Formula	Space group	Case	Method	Remark	Energy of formation [eV]
In3P2As	Pmm2	neutral P vacancy (site 1 of 3), 24-atom cell, from the pure elements	DFT-LDA	doubtful: it includes the strain energy of another functional's geometry	2.58